{"compound": "Ag2Al2SSe3(100) surface", "space_group": "#5", "system": "10.8-Å-thick slab", "method": "GW (G₀W₀@r2SCAN)", "theoretical E_g^dir [eV]": 3.605}
{"compound": "Ag2CO3", "space_group": "P21/m", "system": "Si substituting for C, 1 in 6", "method": "HSE06", "theoretical widest gap in the density of states around E_F [eV]": 1.690, "theoretical HOMO-LUMO energy gap ΔE_HL [eV]": 1.690, "expt.": "undoped Ag2CO3 (monoclinic, P21/m): band gap 2.5 eV"}
{"compound": "ErCuPb(10-10) surface", "space_group": "#186", "system": "3.9-Å-thick slab", "method": "PBEsol", "surface energy per unit area [J m-2]": 1.08}
{"compound": "Hf2RuSi2", "space_group": "#127", "method": "TM", "theoretical band gap [eV]": 0.00}
{"compound": "MgCdS2", "system": "(010) film, about 13 Å thick, with Sn for the outermost Mg", "method": "PBEsol", "valence band maximum below the vacuum level [eV]": 3.93}
{"compound": "Cu2ZnSiSe4", "space_group": "#31", "system": "arsenic at the silicon position (As_Si), 1 of 4 replaced", "method": "PET-OMat-S (machine-learned potential)", "substitution energy [eV]": 1.38}
{"compound": "Sr3Hf3HO8", "space_group": "I4/mcm", "system": "middle pair", "method": "r2SCAN", "remark": "doubtful: the cell's symmetry or starting geometry may have kept it from a lower structure", "pair association energy (negative favors association) [eV]": -0.506}
{"compound": "CaY2O4", "space_group": "#227", "method": "PBEsol", "V/N [Å3/atom]": 15.5}
{"compound": "Sc6Sn2S", "space_group": "#164", "method": "r2SCAN", "a-axis length [Å]": 6.538, "c-axis lattice parameter [Å]": 5.349, "ρ [g/cc]": 4.522, "mean nearest-neighbour (NN) spacing [Å]": 2.616, "average nearest-neighbor distance around Sn (CN = 12) [Å]": 3.237}
{"compound": "Li2CaBr4", "space_group": "#12", "method": "PBEsol", "remark": "without LO-TO splitting", "ω_max(Γ) [cm⁻¹]": 353}
{"compound": "GaAl2As3(100) surface", "space_group": "#31", "system": "12.1-Å-thick slab", "method": "SevenNet-0 (machine-learned potential)", "surface energy per unit area [J m-2]": 0.57}
{"compound": "B2NP(100) surface", "space_group": "#115", "system": "7.2-Å-thick slab", "method": "PBEsol", "surface energy per unit area [J m-2]": 1.53}
{"compound": "FePd2Ni6(010) surface", "space_group": "#12", "system": "7.1-Å-thick slab", "method": "HSE06", "work function [eV]": 4.18}
{"compound": "Sr2CaZn9", "space_group": "C2/m", "system": "(100) surface, 13.5 Å film", "method": "r2SCAN", "theoretical band gap [eV]": 0.00}
{"compound": "WC-type MoC", "system": "nitrogen at the carbon position (N_C), 1 of 18 replaced", "method": "r2SCAN", "DOS near E_F (about ±0.4 eV) [states/eV per atom]": 0.187}
{"compound": "Ba2PtPdGa6", "space_group": "#166", "system": "cadmium at the gallium position (Cd_Ga), 1 of 18 replaced", "method": "r2SCAN", "a-axis length [Å]": 6.610, "c-axis lattice parameter [Å]": 17.98, "mean dopant–neighbour distance over the 6 closest atoms [Å]": 2.839, "relative change in mean atomic volume [%]": 1.190}